Calculated properties

CoDyGa (Pnma, No. 62) by DFT-r2SCAN => mean E_vac for a set of vacancies 1.78 eV